4H-SiC (P63mc), interstitial W by r2SCAN -> r_min(W–C), charge state q = +4 1.87 angstrom, r_min(W–C), charge state q = +3 1.99 angstrom, r_min(W–C), charge state q = +2 2.09 angstrom, r_min(W–C), charge state q = +1 2.19 angstrom, r_min(W–C), charge state q = 0 2.20 angstrom
carbon (No. 227), substitutional W dopant (W_C) by r2SCAN -> r_min(W–C), charge state q = -1 1.86 angstrom, tungsten displacement from the lattice site in the -1 charge state 0.01 angstrom